the reaction WHCp2* → WH(Cp)* + (Cp)* on W(110)
functional: r²SCAN+rVV10//rev-vdW-DF2
remark: the same calculation in rev-vdW-DF2 missed its lab check
activation barrier from the adsorbed reactant: 0.22 eV

BHCl₂(a) → BHCl(a) + Cl(a) on the Rh(111) facet
functional: RPBE//rev-vdW-DF2
remark: further bonds break past the saddle
activation barrier from the adsorbed reactant: 0.15 eV
energy of the transition state relative to the gas-phase reactant: -0.52 eV

*BBB → *B2 + *B on t-MoSi₂(112) (tetragonal phase, Si-terminated)
functional: RPBE//rev-vdW-DF2
remark: the saddle has no imaginary mode on a rigid slab; the surface itself rearranges; the barrier may be too low, as DFT didn't follow the whole path
activation barrier from the adsorbed reactant: 1.12 eV

the reaction Al(CH3)3* → Al(CH3)2* + CH3* on Al-terminated θ-CuAl2(001) precovered with 2.2 dmap per nm², 1.83 nm² cell, dmap: 1-dimethylamino-2-propoxide
functional: rev-vdW-DF2
remark: this method missed its lab check on clean surfaces' barriers; the surface itself rearranges; the layer rearranges into a higher form than its reference, and a lower one may exist; getting through the layer probably has a higher barrier
activation barrier from the adsorbed reactant: 1.00 eV
energy of the transition state relative to the gas-phase reactant: -0.13 eV

elementary step *Ti(NH₂)I₄ → *Ti(HI)(NH)I₃ on the N/Ti-terminated (100) surface of TiN
functional: rev-vdW-DF2
remark: this method missed its lab check; further bonds break past the saddle
activation barrier from the adsorbed reactant: 1.19 eV

decomposition of adsorbed cyclo[C(CH₂CH₃)(SiCl)CHCHCHCH] to surface-bound ethylcyclopentadienyl and SiCl on the ruthenium/silicon-terminated (110) face of CsCl-structured RuSi
functional: optB88-vdW//rev-vdW-DF2
remark: the same calculation in rev-vdW-DF2 missed its lab check
activation barrier from the adsorbed reactant: 0.61 eV

MoOCl₄* dissociation to MoOCl₃* + Cl* on Zn/Mo(110) with 14.3 Zn atoms/nm², 1.12 nm² of surface per periodic cell
functional: rev-vdW-DF2
remark: this method missed its lab check on clean surfaces' barriers; DFT didn't follow the whole path
activation barrier from the adsorbed reactant: 0.43 eV
energy of the transition state relative to the gas-phase reactant: -2.05 eV

CH₃NCH_ad → CH₃NC_ad + H_ad on the (010) facet of ScSi terminated by both Sc and Si (axis lengths c < a < b)
functional: r²SCAN+rVV10//rev-vdW-DF2
remark: the same calculation in rev-vdW-DF2 missed its lab check
activation barrier from the adsorbed reactant: 0.87 eV

decomposition of chemisorbed or physisorbed CH₃CH₂CH₂CH₂ to surface-bound CH₃CH₂CH₂CH and H on Ni/Si-terminated NiSi(111)
functional: optB88-vdW//rev-vdW-DF2
remark: the same calculation in rev-vdW-DF2 missed its lab check; the barrier may be too low, as DFT didn't follow the whole path
activation barrier from the adsorbed reactant: 1.45 eV

CH₃O* ⟶ CH₃* + O* at the Al-terminated (110) facet of γ-phase TiAl
functional: r²SCAN+rVV10//rev-vdW-DF2
remark: the same calculation in rev-vdW-DF2 missed its lab check; the energy of spin polarization is rev-vdW-DF2's; the program warned about an electronic state; the slab's lower magnetic state isn't used
activation barrier from the adsorbed reactant: 1.25 eV

reaction AlH2(Me-amd)* → AlH(Me-amd)* + H* on Al-terminated RuAl(100), Me-amd: N,N'-dimethylacetamidinate
functional: RPBE//rev-vdW-DF2
activation barrier from the adsorbed reactant: 1.09 eV
energy of the transition state relative to the gas-phase reactant: -0.23 eV

the reaction I2* → 2 I* on Si-terminated TaSi2(10-12)
functional: r²SCAN+rVV10//rev-vdW-DF2
remark: the same calculation in rev-vdW-DF2 missed its lab check; the saddle is mainly another motion than the bond's breaking
activation barrier from the adsorbed reactant: 0.05 eV
energy of the transition state relative to the gas-phase reactant: -0.68 eV

the reaction Al(CH3)Cl* → AlCl* + CH3* on Al/Rh-terminated RhAl(110)
functional: rev-vdW-DF2
remark: this method missed its lab check
activation barrier from the adsorbed reactant: 0.42 eV

reaction Al(acac)* → Al* + acac* on Al/Ni-terminated NiAl(110), acac: acetylacetonate
functional: rev-vdW-DF2
remark: this method missed its lab check
activation barrier from the adsorbed reactant: 1.69 eV

splitting of chemisorbed AlF₂ into adsorbed AlF and a fluorine adatom on Al-terminated Al₃Ta(110)
functional: RPBE//rev-vdW-DF2
activation barrier from the adsorbed reactant: 0.67 eV

splitting of CH₂CCC* into co-products CH₂C* and C2* on the (101̄5) face of ruthenium
functional: rev-vdW-DF2
remark: this method missed its lab check
activation barrier from the adsorbed reactant: 0.93 eV

cyclo[C(CH₂CH₃)(SiH₂)CHCHCHCH](ad) → C2H5C5H4(ad) + SiH₂(ad) step on the Si termination of IrSi(011) (unit cell with b < a < c)
functional: r²SCAN+rVV10//rev-vdW-DF2
remark: the same calculation in rev-vdW-DF2 missed its lab check
activation barrier from the adsorbed reactant: 1.10 eV

cyclo[CH(SiH)CHCHCHCH](ads) → C5H5(ads) + SiH(ads) over Si-terminated NbSi₂ (101̄2)
functional: RPBE//rev-vdW-DF2
activation barrier from the adsorbed reactant: 0.35 eV

the reaction SiH2Cl2* → SiH2Cl* + Cl* on Si-terminated C54-TiSi2(111) precovered with 8.8 Br per nm², 1.36 nm² cell
functional: optB88-vdW//rev-vdW-DF2
remark: the same calculation in rev-vdW-DF2 missed its lab check on clean surfaces' barriers; the surface itself rearranges; the layer rearranges into a lower form than its reference; the layer has a lower arrangement that the search missed; counts from the reactant's rearranged layer; the top may be too high, as its layer is in a higher form than the reactant's; the search may have missed a lower arrangement of the layer; may include a further rebuilding of the surface; the layer is metastable; only an estimate, as no saddle converged
activation barrier from the adsorbed reactant: 2.98 eV

reaction Rh(acac)(CO)2* → Rh(acac)(CO)* + CO* on Si-terminated MnP-type RhSi(011) (axes b < a < c), acac: acetylacetonate
functional: optB88-vdW//rev-vdW-DF2
remark: the same calculation in rev-vdW-DF2 missed its lab check; a lower path, on which other bonds change too, may exist
activation barrier from the adsorbed reactant: 0.89 eV
energy of the transition state relative to the gas-phase reactant: -2.04 eV

the reaction IrO(EtCp)* → Ir(EtCp)* + O* on Ir(111)
functional: rev-vdW-DF2
remark: this method missed its lab check
activation barrier from the adsorbed reactant: 0.47 eV

splitting of surface-bound SiCl₂N(CH₃)₂ into surface-bound N(CH₃)₂ and SiCl₂ on the Si-terminated (210) face of TiSi (b shortest, a longest)
functional: r²SCAN+rVV10//rev-vdW-DF2
remark: the same calculation in rev-vdW-DF2 missed its lab check
activation barrier from the adsorbed reactant: 0.86 eV

splitting of CHCCHCHC* into co-products CCHCHC* and CH* on the (0001) face of cobalt
functional: optB88-vdW//rev-vdW-DF2
remark: the same calculation in rev-vdW-DF2 missed its lab check
activation barrier from the adsorbed reactant: 1.18 eV

the reaction Al(C2H5)F2* → AlF2* + C2H5* on Al/Ir-terminated IrAl(110)
functional: rev-vdW-DF2
remark: this method missed its lab check; the saddle has no imaginary mode on a rigid slab; an earlier saddle may be higher
activation barrier from the adsorbed reactant: 0.18 eV
energy of the transition state relative to the gas-phase reactant: -1.95 eV